DFT results

Compound	Symmetry	System	Theory	Result
Sr₃Al₂As₃P	C2	-1.2% uniaxial strain along [100]	DFT-PBEsol	frequency of the lowest Γ-point optical mode (negative values denote imaginary frequencies) 55.38 1/cm
K₂GaH₅	P4/mmm	-	vdW-DF3-opt1	formation energy -0.2 eV atom⁻¹
Y6AsPS4	C2/m	-	DFT-r2SCAN	ρ_calc 4.823 g/cm^3; average nearest-neighbour interatomic distance 2.781 Å; lattice parameter a 20.52 Å; unit-cell parameter b 3.970 Å; c-axis length 6.885 Å; β angle of the conventional unit cell 109.6 deg
VCuAl₂	P4/mmm	-	DFT-r2SCAN	formation energy -0.3 eV atom⁻¹